Calculated properties

We ran PET-MAD-S 1.6+D3(BJ) (machine-learned potential) on Sc2Se3 (P21/m, No. 11) and found that its Voigt–Reuss–Hill shear modulus is 28.29 GPa, its VRH Young's modulus is 70.56 GPa, its ν (Hill average) is 0.247, its longitudinal sound velocity v_l (polycrystalline) is 4.324 km/s, its transverse wave speed c_T in a polycrystalline solid is 2.506 km/s and its Debye temperature from elastic wave velocities is 286.7 K.

We ran MVS on SnGe3Se2STe (Pm) and found that its calculated energy band gap is 0.88 eV.

We ran DFT-PBEsol on VNb3Si2C2 (P3m1, No. 156) (in the Nb3VGa2C2 lattice) and found that its N(E) within ~0.2 eV of E_F is 0.563 states/eV per atom.

When AlAuS2 (I4/mcm, No. 140) is calculated with hybrid DFT (HSE06), the N(E) within ~0.2 eV of E_F is 0.064 states/eV per atom.